{"compound": "ZnMoO4 (zinc molybdate)", "space_group": "P2/c, monoclinic", "method": "r2SCAN", "ρ [g/cc]": 5.72, "energy relative to competing phases [meV/atom]": -26, "crystal binding energy relative to isolated atoms [eV/atom]": 5.06, "expt.": "ZnMoO4 (P-1): density 4.34 g/cm³"}
{"compound": "ZnMg7ScLi", "space_group": "P4/nmm, tetragonal", "method": "r2SCAN", "ρ [g/cc]": 2.26, "energy relative to competing phases [meV/atom]": 54, "crystal binding energy relative to isolated atoms [eV/atom]": 1.95, "total density of states (TDOS) at EF [per eV per atom]": 0.42}
{"compound": "Ga4Ni4La4H", "space_group": "I-42m, tetragonal", "system": "spin-restricted", "method": "r2SCAN", "ρ [g/cc]": 6.86, "crystal binding energy relative to isolated atoms [eV/atom]": 4.25, "total density of states (TDOS) at EF [per eV per atom]": 0.965}
{"compound": "CuBiCl4", "space_group": "P21/c, monoclinic", "method": "r2SCAN", "ρ [g/cc]": 4.14, "energy relative to competing phases [meV/atom]": 25, "crystal binding energy relative to isolated atoms [eV/atom]": 2.82}
{"compound": "Rb2Ir2PtGe3", "space_group": "Cmcm", "method": "r2SCAN", "ρ [g/cc]": 8.28, "energy relative to competing phases [meV/atom]": 46, "crystal binding energy relative to isolated atoms [eV/atom]": 4.50, "total density of states (TDOS) at EF [per eV per atom]": 0.18}
{"compound": "ε-ZrH2", "space_group": "I4/mmm", "method": "r2SCAN", "ρ [g/cc]": 5.64, "energy relative to competing phases [meV/atom]": -58, "total density of states (TDOS) at EF [per eV per atom]": 0.18, "expt.": "density 5.6 g/cm³ (298 K)"}
{"compound": "SnSbSe2S2", "space_group": "P-3m1, trigonal", "method": "r2SCAN+rVV10", "ρ [g/cc]": 5.13, "energy relative to competing phases [meV/atom]": 46, "crystal binding energy relative to isolated atoms [eV/atom]": 3.31, "total density of states (TDOS) at EF [per eV per atom]": 0.30}
{"compound": "ordered RuTe0.25Se1.75", "space_group": "R3, rhombohedral", "method": "r2SCAN+rVV10", "ρ [g/cc]": 8.27, "crystal binding energy relative to isolated atoms [eV/atom]": 4.53}
{"compound": "TaAsO4", "space_group": "Pmna, orthorhombic", "method": "r2SCAN", "ρ [g/cc]": 6.31, "energy relative to competing phases [meV/atom]": 16, "crystal binding energy relative to isolated atoms [eV/atom]": 5.98}
{"compound": "Y11W12SbO48", "space_group": "P1", "method": "r2SCAN+U", "ρ [g/cc]": 7.19, "energy relative to competing phases [meV/atom]": 91}
{"compound": "Y2Ge3", "space_group": "Immm, orthorhombic", "method": "r2SCAN", "ρ [g/cc]": 6.03, "energy relative to competing phases [meV/atom]": 25, "crystal binding energy relative to isolated atoms [eV/atom]": 4.78, "total density of states (TDOS) at EF [per eV per atom]": 0.32}
{"compound": "BeTe (beryllium telluride)", "space_group": "P63mc, hexagonal", "method": "r2SCAN+rVV10", "ρ [g/cc]": 5.04, "energy relative to competing phases [meV/atom]": -457, "crystal binding energy relative to isolated atoms [eV/atom]": 3.64, "expt.": "BeTe (F-43m): cohesive energy 661 kJ/mol (heats of formation); BeTe (zincblende, F-43m): density 5.09 g/cm³ (calculated density)"}
{"compound": "hexagonal iron germanide", "space_group": "P6/mmm, hexagonal", "method": "r2SCAN", "ρ [g/cc]": 7.27, "energy relative to competing phases [meV/atom]": 58, "crystal binding energy relative to isolated atoms [eV/atom]": 4.26, "total density of states (TDOS) at EF [per eV per atom]": 0.64}
{"compound": "AlSr3LiAs2Se2", "space_group": "P2/m, monoclinic", "method": "r2SCAN", "ρ [g/cc]": 4.23, "energy relative to competing phases [meV/atom]": 7, "crystal binding energy relative to isolated atoms [eV/atom]": 4.01}
{"compound": "InLi3N2", "space_group": "Ibam, orthorhombic", "method": "r2SCAN", "ρ [g/cc]": 4.00, "crystal binding energy relative to isolated atoms [eV/atom]": 3.10}
{"compound": "WGd6O12", "space_group": "R-3, rhombohedral", "method": "r2SCAN", "ρ [g/cc]": 8.18, "energy relative to competing phases [meV/atom]": -23, "crystal binding energy relative to isolated atoms [eV/atom]": 6.99}
{"compound": "Sr2Al2O5", "space_group": "Pbam", "method": "r2SCAN", "ρ [g/cc]": 4.78, "crystal binding energy relative to isolated atoms [eV/atom]": 5.97}
{"compound": "CsSc4Ir12Zn2Sn2", "space_group": "Cmmm", "method": "r2SCAN", "ρ [g/cc]": 12.93, "energy relative to competing phases [meV/atom]": 132, "crystal binding energy relative to isolated atoms [eV/atom]": 5.81, "total density of states (TDOS) at EF [per eV per atom]": 0.65}
{"compound": "BaHfB2O6", "space_group": "R-3c, rhombohedral", "method": "r2SCAN", "ρ [g/cc]": 5.54, "energy relative to competing phases [meV/atom]": -39, "crystal binding energy relative to isolated atoms [eV/atom]": 6.98}
{"compound": "Ti10Si3B17", "space_group": "Cmcm", "method": "PBEsol", "ρ [g/cc]": 4.51, "energy relative to competing phases [meV/atom]": 34, "total density of states (TDOS) at EF [per eV per atom]": 0.17}
{"compound": "Ta2LaO6", "space_group": "C2/m, monoclinic", "method": "r2SCAN+rVV10", "ρ [g/cc]": 7.83, "energy relative to competing phases [meV/atom]": 100, "crystal binding energy relative to isolated atoms [eV/atom]": 7.49, "total density of states (TDOS) at EF [per eV per atom]": 0.06}
{"compound": "Al2Nb2HfC2", "space_group": "P-3m1, trigonal", "method": "r2SCAN", "ρ [g/cc]": 7.30, "energy relative to competing phases [meV/atom]": 164, "crystal binding energy relative to isolated atoms [eV/atom]": 6.51, "total density of states (TDOS) at EF [per eV per atom]": 0.33}
{"compound": "Zn17ScLa17GeSi18", "space_group": "Pmm2, orthorhombic", "method": "r2SCAN", "ρ [g/cc]": 5.65, "energy relative to competing phases [meV/atom]": 23, "crystal binding energy relative to isolated atoms [eV/atom]": 4.11, "total density of states (TDOS) at EF [per eV per atom]": 0.54}
{"compound": "Ca2Cd15Al2Si6O32", "space_group": "P-1", "method": "r2SCAN", "ρ [g/cc]": 5.30, "energy relative to competing phases [meV/atom]": 65, "crystal binding energy relative to isolated atoms [eV/atom]": 4.70}
{"compound": "PdBaS2", "space_group": "I41/amd, tetragonal", "method": "r2SCAN+rVV10", "ρ [g/cc]": 5.58, "energy relative to competing phases [meV/atom]": 91, "crystal binding energy relative to isolated atoms [eV/atom]": 4.56}
{"compound": "CuScSi", "space_group": "P63/mmc, hexagonal", "method": "r2SCAN", "ρ [g/cc]": 4.76, "crystal binding energy relative to isolated atoms [eV/atom]": 4.85, "total density of states (TDOS) at EF [per eV per atom]": 0.395, "expt.": "CuScSi (TiNiSi type, Pnma): density 4.81 g/cm³ (X-ray density, X-ray diffraction)"}
{"compound": "Au2V4C3", "space_group": "R-3m, rhombohedral", "method": "r2SCAN", "ρ [g/cc]": 10.25, "energy relative to competing phases [meV/atom]": 45, "crystal binding energy relative to isolated atoms [eV/atom]": 5.84, "total density of states (TDOS) at EF [per eV per atom]": 0.40}
{"compound": "GaMo2WSi5", "space_group": "P1, triclinic", "method": "r2SCAN", "ρ [g/cc]": 7.95, "energy relative to competing phases [meV/atom]": 33, "crystal binding energy relative to isolated atoms [eV/atom]": 5.39, "total density of states (TDOS) at EF [per eV per atom]": 0.27}
{"compound": "W5Ge3", "space_group": "I-4m2", "method": "r2SCAN", "ρ [g/cc]": 13.92, "energy relative to competing phases [meV/atom]": 277, "crystal binding energy relative to isolated atoms [eV/atom]": 6.16, "total density of states (TDOS) at EF [per eV per atom]": 0.67}
{"compound": "Zr2N2Po", "space_group": "P21/m, monoclinic", "method": "r2SCAN", "ρ [g/cc]": 7.29, "crystal binding energy relative to isolated atoms [eV/atom]": 6.17}
{"compound": "Tl2Ba21F48", "space_group": "Cmmm", "method": "r2SCAN", "ρ [g/cc]": 5.04, "energy relative to competing phases [meV/atom]": 39, "crystal binding energy relative to isolated atoms [eV/atom]": 5.17}
{"compound": "K2Pb2(SO4)3", "space_group": "I213", "method": "r2SCAN", "ρ [g/cc]": 4.25, "energy relative to competing phases [meV/atom]": 41, "crystal binding energy relative to isolated atoms [eV/atom]": 4.38}